Simulation summary

Within RPBE//rev-vdW-DF2, scission of surface-bound Ru(C2H4)Cl3 into surface-bound RuCl3 and C2H4 on the Al/Ru termination of RuAl(110) (remark: this method puts whole depositions too far uphill) is found to have a reaction energy (each species adsorbed separately) of 0.20 eV. AlH$_{2}$(CH$_{2}$CHCH$_{2}$)(a) → AlH$_{2}$(a) + CH$_{2}$CHCH$_{2}$(a) at the Al-terminated NiAl(100) surface was studied in RPBE//rev-vdW-DF2 (remark: this method puts whole depositions too far uphill), where its reaction energy (each species adsorbed separately) equals -0.57 eV. Within r²SCAN+rVV10, the etch step *OH + *OH → *O + H2O(g) (H2O forming from OH and a neighbouring OH; once the site has reacted with 2 HBr) on bare wz-ZnO(10$\bar{1}$0) slab (1.34 nm² cell) (remark: not checked against measurements; the initial surface may have a lower form) is found to have a reaction energy (to the separated products) of 2.23 eV and a reaction energy (to the adsorbed products, before desorption) of 1.21 eV. Within HSE06-D3(BJ)//r²SCAN+rVV10, the reaction O-Zr(NMe2)3* + O → O-Zr(NMe2)2(NMeCH2)* + OH (hydrogen abstraction by a radical; following O-H* + Zr(NMe2)4 → O-Zr(NMe2)3* + HNMe2; the grafted Zr is bonded to two O of the surface) on hydroxylated monoclinic ZrO2(-111), with 4.5 bridging OH per nm² (1.33 nm² cell) (remark: not checked against measurements) is found to have a reaction energy (from the separated reactants to the separated products) of -0.67 eV.